First-principles data

[HSE06] tetragonal BaLaRu2Ge2 (P4mm, No. 99): density of states within about 0.4 eV of the Fermi energy = 0.505 states/eV per atom
[r2SCAN+rVV10] Mg2SbAsSe6 (R3): calculated band-gap energy = 1.61 eV
[PBEsol+U+SOC] cubic CsRbMnI6 (F-43m, No. 216): largest atomic spin magnetic moment = 4.172 μB, maximum on-site orbital magnetic moment (absolute value) = 0.050 μB
[LDA] HfZr3S8 (R-3m), sheet, 2 layers: ionization energy = 6.32 eV
[MACE-MPA-0 (machine-learned potential)] (11-20) trigonal Mg2CdHgSe4 surface (P3m1, No. 156), 8.6 Å thin film: surface energy = 0.28 J/m²
[HSE06] (100) tetragonal cadmium selenide surface (P42/mnm, No. 136), 11.1 Å thin film: average nearest-neighbour interatomic distance = 2.599 Å, vertical distance between the film's topmost and bottommost nuclei = 8.774 Å, shortest interatomic distance = 2.541 Å
[HSE06] (001) orthorhombic cobalt tellurite surface (Pnma, No. 62), 5.3 Å thin film (remark: not the ground state): surface energy = 0.28 J/m²
[PBEsol] BeCd2O3 (Cmc21), (110) surface, 5.0 Å film: electron affinity χ = 4.27 eV
[GFN1-xTB (tight binding)] 1T-NbS2 (P-3m1) (remark: doubtful: it relaxed to a cell whose proportions differ from the given one's by over 8%): density of states within about 0.4 eV of the Fermi energy = 0.932 states/eV per atom
[PBEsol] monoclinic Cd4HgTe5 (Cm, No. 8), neutral vacancy on the Te sublattice (site 4 of 5), 30-site supercell, all Δμ = 0 relative to the elemental phases: ΔEf = 1.90 eV
[r2SCAN] tetragonal HfTiNiSi2 (I-4m2, No. 119), Sc substituting for Hf, 1 in every 5 substituted: unit-cell edge length a = 3.809 Å, length of lattice vector c = 10.55 Å, average distance from the impurity site to the 16 nearest atoms = 3.092 Å, per-atom volume change ΔV/V0 = 0.517 %
[PBEsol] NiCu, (001)-oriented film, about 12 Å thick, with ruthenium in place of the outermost copper: magnetic moment per atom = 0.48 μB per atom